Q: What does rev-vdW-DF2 give for the reaction HCl* + O* → OH* + Cl* on Ru(0001) precovered with 9.8 O per nm² (1.02 nm² cell) (remark: this method missed its lab check on clean surfaces' barriers)?
A: The barrier height from the separately adsorbed reactants is 0.09 eV and the reverse activation barrier from the separately adsorbed products is 0.78 eV.